crystal  space group  case  functional  remark  result
ErCo2B2  I4/mmm  interstitial H  r²SCAN  4f moments left out  Eb of one added H atom -0.08 eV; volume change on inserting one H atom 2.1 Å³; change in total magnetization of the cell upon insertion of one H atom 0.00 μ_B
Si(111) surface with 2/3 ML of Cl and 1/3 ML of H at a strain of −3%  -  -  Ours   (LDA)  counted from the hydrogen-terminated face  induced surface stress 0.0680 N/m